Simulation summary

Na₂S₄ScTi (P2/m) by PBEsol+U+SOC → maximum local spin moment 0.833 μ_B, maximum magnitude of the site-projected orbital moment 0.132 μ_B